Computed values

DFT-r2SCAN gives tetragonal KTiSb in P4/nmm, no. 129 a theoretical density of 3.87 g/cm^3, a cohesive energy Ec of 3.23 eV atom⁻¹ and a DOS at the Fermi level of 0.079 per eV per atom.
r2SCAN+rVV10 gives trigonal LiGaGe2Si5As2 in P3m1, no. 156 a theoretical density of 3.66 g/cm^3, a decomposition energy ΔEd (compound minus competing phases) of 49 meV atom⁻¹ and a cohesive energy Ec of 4.06 eV atom⁻¹.
r2SCAN+rVV10 gives Rb2ZnI4 in P21/m a theoretical density of 4.14 g/cm^3, a decomposition energy ΔEd (compound minus competing phases) of 10 meV atom⁻¹ and a cohesive energy Ec of 2.58 eV atom⁻¹.
DFT-r2SCAN gives monoclinic Y2Si2O7 (yttrium disilicate) in Cm, no. 8 a theoretical density of 3.81 g/cm^3 and a cohesive energy Ec of 6.68 eV atom⁻¹. In experiments on Y2Si2O7 (phase not stated), the density is 4.06 g/cm³.
r2SCAN+rVV10 predicts that orthorhombic AgBi3 in Imm2, no. 44 has a theoretical density of 10.61 g/cm^3, a decomposition energy ΔEd (compound minus competing phases) of 164 meV atom⁻¹, a cohesive energy Ec of 2.54 eV atom⁻¹ and a DOS at the Fermi level of 0.43 per eV per atom.
DFT-r2SCAN predicts that Mg4HfN4 in R-3m has a theoretical density of 5.40 g/cm^3 and a cohesive energy Ec of 4.74 eV atom⁻¹.
r2SCAN+rVV10 gives rhombohedral PbGe4Te5 in R3m, no. 160 a theoretical density of 6.62 g/cm^3, a decomposition energy ΔEd (compound minus competing phases) of 40 meV atom⁻¹ and a cohesive energy Ec of 3.28 eV atom⁻¹.
DFT-r2SCAN predicts that tetragonal FeCo14Ge in P4/mmm, no. 123 has a theoretical density of 8.95 g/cm^3, a decomposition energy ΔEd (compound minus competing phases) of 67 meV atom⁻¹, a cohesive energy Ec of 4.65 eV atom⁻¹ and a DOS at the Fermi level of 0.67 per eV per atom.
DFT-r2SCAN gives tetragonal ordered Sn0.75Ge0.25 in P-4m2, no. 115 a theoretical density of 5.55 g/cm^3, a decomposition energy ΔEd (compound minus competing phases) of 40 meV atom⁻¹, a cohesive energy Ec of 3.38 eV atom⁻¹ and a DOS at the Fermi level of 0.04 per eV per atom.
r2SCAN+rVV10 gives orthorhombic Cs4Zn2SnGeTe8 in F222, no. 22 a theoretical density of 4.90 g/cm^3, a decomposition energy ΔEd (compound minus competing phases) of 1 meV atom⁻¹ and a cohesive energy Ec of 2.90 eV atom⁻¹.
DFT-r2SCAN predicts that tetragonal Ta3WO in P4/mmm, no. 123 has a theoretical density of 16.51 g/cm^3, a decomposition energy ΔEd (compound minus competing phases) of 269 meV atom⁻¹, a cohesive energy Ec of 7.59 eV atom⁻¹ and a DOS at the Fermi level of 0.51 per eV per atom.
DFT-r2SCAN predicts that rhombohedral Be4AlAsSe4 in R3m, no. 160 has a theoretical density of 4.08 g/cm^3 and a cohesive energy Ec of 4.00 eV atom⁻¹.